Simulation summary

InGaZnO₄ (indium gallium zinc oxide) [R3m], +2% (0001) biaxial strain by MACE-MPA-0 (machine-learned potential) => average volume per atom 12.5 Å³/atom